Calculations on C26H28CoN6O8 [P-1] with r2SCAN+rVV10 yield a Weiss temperature of -0.087 K. Calculations on Li5VO(PO4)2 [Ibam] with r2SCAN+U yield a Weiss temperature of 158 K. With r2SCAN+rVV10, we obtain for C<sub>22</sub>H<sub>28</sub>CoN<sub>2</sub>O<sub>10</sub> [P-1, No. 2] a Weiss temperature of -0.25 K. Calculations on W<sub>2</sub>Cr<sub>3</sub>Mn [R-3m, No. 166] with r2SCAN (remark: With all its spins parallel, the crystal lies 2.4 meV per spin above this order in r2SCAN, which is far more than in the model. So its spins don't follow the model, and none of these values can be relied on) yield a Weiss temperature of 176 K.